| compound | space group | system | functional | remark | result |
|---|---|---|---|---|---|
| orthorhombic TlSn2Br5 | #33 | (011) face | r²SCAN+rVV10 | - | specific surface energy 0.2 J/m2 |
| orthorhombic CaYZn4 | #71 | - | r2SCAN | - | atomic volume 21 Å³ per atom |
| AgAl3As2Se2 | P-4m2 | - | r2SCAN | - | magnetization M 0.0 μ_B/atom |
| orthorhombic Ca2LaIr | #62 | - | r2SCAN | - | calculated density 5.55 g/cm3; energy above the convex hull of competing phases 19 meV/atom; atomisation energy per atom 4.23 eV per atom; D(EF) 0.58 per eV per atom |
| monoclinic NbV3O8 | #8 | - | Boltzmann equation in r²SCAN+U | without scattering by spins | κL,max/κL,min at room temperature from the r²SCAN+U phonon BTE 1.65; lattice thermal conductivity along the least conductive direction at room temperature (BTE, r2SCAN+U) 5.22 W/(m K); mean phonon thermal conductivity κph at room temperature calculated using r2SCAN with a Hubbard U correction 6.48 W/(m K) |
| tetragonal Pd2Ag2Zn | #139 | - | r2SCAN | - | formation energy -0.3 eV per atom |
| CaPbZrTiO6 | P21 | - | r²SCANh | - | atomic volume 13 Å³ per atom |
| monoclinic LaBiO4 | #15 | - | HSE06 | - | magnetization M 0.0 μ_B/atom |
| cubic TiAuIn | #216 | - | HSE06 | - | computed direct band gap 1.16 eV |
| chalcopyrite CuBSe2 | - | - | r2SCAN | - | G-modulus 54 GPa; Young's modulus E 137 GPa |
| orthorhombic Co2CdIn5 | #66 | (100) face | r2SCAN | - | vacuum work function 3.8 eV |
| rhombohedral NaTa3Ir3CuSnGeSb2 | #160 | - | Boltzmann equation in the hybrid HSE06 | - | off-diagonal fraction κOD/κL at room temperature from phonon Boltzmann transport at the HSE06 level 1.08 %; maximum-to-minimum directional phonon thermal conductivity ratio at room temperature from HSE06 3.5; smallest principal value of the lattice thermal conductivity tensor at room temperature (HSE06) 2.97 W/(m K); mean relative phonon linewidth at room temperature (HSE06) 0.5 %; mean phonon thermal conductivity at room temperature from Boltzmann transport with the HSE06 hybrid functional 7.99 W/(m K) |
| monoclinic Ga5Al5Sb8As2 | #3 | - | r²SCAN, on the structure from r²SCANh | - | ε∞ (r2SCAN) 11.90 |
| CeHfAsO6 | P312 | - | r2SCAN | the magnetic order is undecided | largest atomic magnetic moment 0.96 μ_B; magnetization 0.10 T; energy gain of the FM state over the most stable alternative spin configuration 0.0 meV per magnetic atom |
| pyrite iron(II) disulfide | #205 | - | r2SCAN | - | magnetization M 0.0 μ_B/atom |
| monoclinic Ag3AuIn2Ga2Te8 | #3 | - | r²SCAN+rVV10 | - | formation energy -0.3 eV per atom |